Simulation summary

* non-crystalline InGaZnO$_{4}$, O atom (bonded to 1 In and 2 Ga; 2.43 Å from the defect) at interstitial H (charge -1; as H on metal; nearest metals Zn at 1.8 Å, Ga at 1.8 Å, In at 2.1 Å, In at 2.7 Å and Zn at 3.1 Å): DFT (r2SCAN) (remark: such values missed their lab check; a learned potential made the glass; usually not the lowest form at this charge) ¹⁷O quadrupole coupling constant (C_Q) 4.91 MHz, electric field gradient asymmetry parameter 0.14
* amorphous indium-gallium oxide (1:5 In:Ga), O atom (bonded to 1 In and 2 Ga; 3.69 Å from the defect) at an O vacancy holding one H (charge +1; as H on metal; the missing O was bonded to 3 Ga; nearest metals Ga at 1.8 Å, Ga at 2.2 Å, Ga at 2.3 Å, Ga at 2.8 Å and Ga at 3.4 Å): HSE06 on r2SCAN geometries (remark: such values missed their lab check; a learned potential made the glass) ¹⁷O quadrupole coupling constant (C_Q) 4.89 MHz
* amorphous indium-zinc oxide (1:5 In:Zn), O atom (bonded to 4 Zn; 3.48 Å from the defect) at interstitial H (charge +1; as a hydroxyl; nearest metals Zn at 2.4 Å, Zn at 2.4 Å, Zn at 2.4 Å, Zn at 2.5 Å and Zn at 2.5 Å): LAK on r2SCAN geometries (remark: such values missed their lab check; a learned potential made the glass; the sign means little, as η is near 1) ¹⁷O quadrupole coupling constant (C_Q) 1.42 MHz
* amorphous 4:2:3 indium-gallium-zinc oxide, O atom (bonded to 1 In, 1 Ga and 1 Zn; 3.19 Å from the defect) at an O vacancy holding one H (charge +1; as H on metal; the missing O was bonded to 2 In and 1 Zn; nearest metals In at 2.0 Å, Zn at 2.1 Å, In at 2.1 Å, Ga at 3.5 Å and In at 3.5 Å): LAK on r2SCAN geometries (remark: such values missed their lab check; a learned potential made the glass) ¹⁷O quadrupole coupling constant (C_Q) 3.89 MHz
* amorphous 1:1:4 indium-gallium-zinc oxide, O atom (bonded to 4 Zn; 3.93 Å from the defect) at an O vacancy holding two H (charge +2; as one H on metal and a hydroxyl; the missing O was bonded to 1 In and 3 Zn; nearest metals Zn at 1.9 Å, Zn at 2.0 Å, Zn at 2.4 Å, In at 2.6 Å and Ga at 3.1 Å): DFT (r2SCAN) (remark: such values missed their lab check; a learned potential made the glass) ¹⁷O quadrupole coupling constant (C_Q) 2.73 MHz, electric field gradient asymmetry parameter 0.89
* amorphous In-Ga-Zn oxide (In:Ga:Zn = 10:1:1), O atom (bonded to 3 In; 3.07 Å from the defect) at an O vacancy holding one H (charge -1; as H on metal; the missing O was bonded to 4 In; nearest metals In at 2.2 Å, In at 2.4 Å, In at 2.5 Å, In at 2.6 Å and In at 2.6 Å): LAK on r2SCAN geometries (remark: such values missed their lab check; a learned potential made the glass; it may ionize in a larger cell; metals trap two of the electrons, and in HSE06 such forms are almost never as stable as charge +1) ¹⁷O quadrupole coupling constant (C_Q) 4.42 MHz
* amorphous 1:3:6 indium-gallium-zinc oxide, O atom (bonded to 1 In and 3 Zn; 3.98 Å from the defect) at interstitial H (charge -1; as a hydroxyl; nearest metals Zn at 2.4 Å, Zn at 2.5 Å, Ga at 2.8 Å, Ga at 2.9 Å and Zn at 2.9 Å): HSE06 on r2SCAN geometries (remark: such values missed their lab check; a learned potential made the glass; it may ionize in a larger cell; metals trap two of the electrons, and in HSE06 such forms are almost never as stable as charge +1) ¹⁷O quadrupole coupling constant (C_Q) -3.75 MHz
* amorphous In-Ga oxide (In:Ga = 2:1), O atom (bonded to 2 In and 2 Ga; 3.61 Å from the defect) at interstitial H (charge -1; as a hydroxyl; nearest metals Ga at 2.3 Å, In at 2.6 Å, Ga at 2.7 Å, In at 3.0 Å and Ga at 3.5 Å): DFT (r2SCAN) (remark: such values missed their lab check; a learned potential made the glass; it may ionize in a larger cell; metals trap two of the electrons, and in HSE06 such forms are almost never as stable as charge +1; includes a lasting rearrangement of the glass) ¹⁷O quadrupole coupling constant (C_Q) -3.68 MHz, electric field gradient asymmetry parameter 0.13